Calculated properties

r2SCAN meta-GGA gives Pd12CoFe3 (P4/mmm, tetragonal) an average Bader volume of Fe of 10.7 Å^3, an average Bader volume of Co of 11.3 Å^3 and an average Bader volume of Pd of 15.5 Å^3.

r2SCAN meta-GGA predicts that Li2IrO3 (P-1) has an average Bader volume of Li of 2.8 Å^3, an average Bader volume of Ir of 11.8 Å^3 and an average Bader volume of O of 11.9 Å^3.

r2SCAN meta-GGA gives PaBaTl2F8 (I-4m2, tetragonal) an average Bader volume of Tl of 29.0 Å^3, an average Bader volume of Ba of 24.9 Å^3, an average Bader volume of Pa of 16.9 Å^3 and an average Bader volume of F of 15.5 Å^3.

r2SCAN meta-GGA gives Ta2Ru3Sn (Pmmm) an average Bader volume of Ta of 13.3 Å^3, an average Bader volume of Ru of 17.8 Å^3 and an average Bader volume of Sn of 15.9 Å^3.

r2SCAN meta-GGA gives Ir2Ce3B2N3 (I4/mmm, tetragonal) an average Bader volume of Ce of 18.3 Å^3, an average Bader volume of Ir of 17.0 Å^3, an average Bader volume of B of 4.9 Å^3 and an average Bader volume of N of 14.9 Å^3.

r2SCAN meta-GGA predicts that SnZn2Ba5 (I4/mcm, tetragonal) has an average Bader volume of Ba of 36.8 Å^3, an average Bader volume of Zn of 41.5 Å^3 and an average Bader volume of Sn of 63.8 Å^3.

r2SCAN meta-GGA predicts that VRh4Ge2 (R-3m) has an average Bader volume of V of 8.8 Å^3, an average Bader volume of Rh of 17.0 Å^3 and an average Bader volume of Ge of 12.9 Å^3.

r2SCAN meta-GGA predicts that U2CeLi3Se6 (C2/m, monoclinic) has an average Bader volume of Li of 4.2 Å^3, an average Bader volume of Ce of 21.2 Å^3, an average Bader volume of U of 22.2 Å^3 and an average Bader volume of Se of 36.7 Å^3.

r2SCAN meta-GGA gives Sn6V6Ti (P6/mmm, hexagonal) an average Bader volume of Ti of 13.1 Å^3, an average Bader volume of V of 12.6 Å^3 and an average Bader volume of Sn of 24.6 Å^3.

r2SCAN meta-GGA gives Np2CeLi3S6 (C2/m, monoclinic) an average Bader volume of Li of 4.1 Å^3, an average Bader volume of Ce of 20.0 Å^3, an average Bader volume of Np of 20.6 Å^3 and an average Bader volume of S of 31.7 Å^3.

r2SCAN meta-GGA predicts that Sr8AgSn2 (C2/m) has an average Bader volume of Sr of 29.7 Å^3, an average Bader volume of Ag of 71.8 Å^3 and an average Bader volume of Sn of 67.3 Å^3.

r2SCAN meta-GGA predicts that NpLuON (Pmma, orthorhombic) has an average Bader volume of Lu of 13.8 Å^3, an average Bader volume of Np of 23.5 Å^3, an average Bader volume of O of 13.0 Å^3 and an average Bader volume of N of 16.8 Å^3.

r2SCAN+rVV10 gives PuUNa2Te4 (P2/m, monoclinic) an average Bader volume of Na of 10.2 Å^3, an average Bader volume of U of 24.1 Å^3, an average Bader volume of Pu of 23.5 Å^3 and an average Bader volume of Te of 48.1 Å^3.

r2SCAN+rVV10 gives Rb2KPdO2 (Pnnm) an average Bader volume of Rb of 26.7 Å^3, an average Bader volume of K of 21.2 Å^3, an average Bader volume of Pd of 31.3 Å^3 and an average Bader volume of O of 16.9 Å^3.

r2SCAN meta-GGA gives Pd3Ni2 (C2/c, monoclinic) an average Bader volume of Ni of 11.1 Å^3 and an average Bader volume of Pd of 15.0 Å^3.

r2SCAN+rVV10 predicts that RuRb5O4 (P4/nmm, tetragonal) has an average Bader volume of Rb of 34.1 Å^3, an average Bader volume of Ru of 24.9 Å^3 and an average Bader volume of O of 16.5 Å^3.

r2SCAN meta-GGA predicts that RuLa2Ba (R3m, rhombohedral) has an average Bader volume of Ba of 52.9 Å^3, an average Bader volume of La of 34.4 Å^3 and an average Bader volume of Ru of 34.9 Å^3.

r2SCAN+rVV10 predicts that ordered Ba1.5Sr0.5Zn (P4mm, tetragonal) has an average Bader volume of Ba of 41.1 Å^3, an average Bader volume of Sr of 34.7 Å^3 and an average Bader volume of Zn of 44.3 Å^3.

r2SCAN meta-GGA gives VCr4KSe8 (P-1, triclinic) an average Bader volume of K of 23.1 Å^3, an average Bader volume of Cr of 10.8 Å^3, an average Bader volume of V of 10.3 Å^3 and an average Bader volume of Se of 28.8 Å^3.

r2SCAN+rVV10 gives Rb6OBr3 (R-3c, rhombohedral) an average Bader volume of Rb of 32.4 Å^3, an average Bader volume of O of 19.9 Å^3 and an average Bader volume of Br of 49.5 Å^3.

r2SCAN meta-GGA predicts that TiTa3Se6 (P6322) has an average Bader volume of Ti of 10.9 Å^3, an average Bader volume of Ta of 14.7 Å^3 and an average Bader volume of Se of 25.1 Å^3.

r2SCAN meta-GGA gives Pd2FeLa8 (C2/m, monoclinic) an average Bader volume of La of 34.5 Å^3, an average Bader volume of Fe of 23.7 Å^3 and an average Bader volume of Pd of 30.5 Å^3.

r2SCAN+rVV10 predicts that UCu2Br6 (C2/c, monoclinic) has an average Bader volume of Cu of 14.8 Å^3, an average Bader volume of U of 20.0 Å^3 and an average Bader volume of Br of 35.3 Å^3.

r2SCAN meta-GGA gives BiEuRa2O6 (C2/m, monoclinic) an average Bader volume of Ra of 26.8 Å^3, an average Bader volume of Eu of 14.4 Å^3, an average Bader volume of Bi of 12.2 Å^3 and an average Bader volume of O of 14.6 Å^3.